[r²SCAN] tetragonal La₅Pt₂Sn (space group I4/mcm, No. 140): platinum electric field gradient (V_zz) = -8.28 ×10²¹ V/m², η of the EFG at Pt = 0.67
[r²SCAN] tetragonal Cu₂InSc₂ (space group P4/mbm, No. 127): width of the energy range where the principal components of Re ε differ in sign = 0.00 eV
[r²SCAN+rVV10] orange HgI₂ (space group I4₁/amd, No. 141): mercury electric field gradient (V_zz) = 4.72 ×10²¹ V/m², η of the EFG at Hg = 0.33, magnitude of e²qQ/h at the Hg site = 44.2 MHz, max. NQR freq. (Hg) = 22.5 MHz
[r²SCAN+rVV10] monoclinic Hf₃S₈V (space group C2/m, No. 12): Hf-5d N(E_F) per eV per Hf atom = 0.011, V-3d N(E_F) per eV per V atom = 0.40, S-3p N(E_F) per eV per S atom = 0.051
[HSE06 + SOC] orthorhombic LaTe₂ (space group Pma2, No. 28): Seebeck coefficient S_b of the undoped material at 600 K = 63 μV K⁻¹, Seebeck coefficient S_b of the undoped material at 900 K = 45 μV K⁻¹
[r²SCAN] orthorhombic Au₂Ba₅Ga₂ (space group Cmce, No. 64), 197Au nuclear gamma resonance (NGR) spectrum: ΔE_Q(Au) = 1.64 mm/s, gold electric field gradient (V_zz) = 14.7 ×10²¹ V/m², η of the EFG at Au = 0.55
[r²SCAN] YUPt6 (space group P4/mmm): yttrium electric field gradient (V_zz) = 0.18 ×10²¹ V/m²
[HSE06 + SOC] orthorhombic O₄SnW: undoped conductivity σ divided by scattering time τ at 900 K = 4.5e-05 ×10¹⁸ per Ω m s
[r²SCAN+rVV10 with HSE06 band edges] bismuth orthosilicate (110) deposited on lead selenide (110) (remark: this method missed its lab check): CBO (Bi₄Si₃O₁₂ − PbSe) = 1.95 eV
[r²SCAN with HSE06 band edges] orthorhombic Al₆O₁₁Sr₂ (space group Pnnm, No. 58), interstitial Sr, growth conditions most conducive to defect formation: formation energy (E_F = E_g/2) = 0.61 eV
[r²SCAN + SOC] Sr3Fe2MoO9 (space group P-3m1): orbital magnetic moment of iron with spins along c = 0.017 μB, orbital moment of Fe for a-axis magnetisation = 0.017 μB
[r²SCAN] CuIrS2 (space group R-3m): magnitude of e²qQ/h at the Ir site = 271 MHz, max. NQR freq. (Ir) = 136 MHz
[r²SCAN] hexagonal Cu₅Si (space group P6̄2m, No. 189): first (lowest) plasmon energy = 15.98 eV, width of the energy range where the principal components of Re ε differ in sign = 0.00 eV
[r²SCAN+rVV10] tetragonal AuCa₈Sb₅ (space group I4̄, No. 82): gold electric field gradient (V_zz) = -4.22 ×10²¹ V/m², η of the EFG at Au = 0.00, magnitude of e²qQ/h at the Au site = 55.9 MHz, max. NQR freq. (Au) = 27.9 MHz
[HSE06 + SOC] Ba3Mg2Cu2Sb4 (space group P-3m1), holes: maximum PF/τ at 300 K with a Seebeck coefficient of at least 100 μV/K in magnitude = 2.4 ×10¹⁰ W/(m K² s)
[r²SCAN with HSE06 band edges] cubic O₈Sr₆Ti (space group Fm3̄m, No. 225), Ti on the Sr site (remark: further charges may be stable): (2+/+) defect level below the bottom of the conduction band = 0.89 eV, donor ionization energy (+/0) = 0.50 eV